DFT results

Calculations on tetragonal ordered Mg0.25Zn0.75Te in P-4m2 with r²SCAN+D3(BJ) yield a direction-averaged optical dielectric constant of 6.999 and a static refractive index n(0) averaged over directions of 2.646.
With r²SCAN+D3(BJ), we obtain for Zn2AsN3 in Cmc21 a direction-averaged optical dielectric constant of 5.753 and a static refractive index n(0) averaged over directions of 2.399.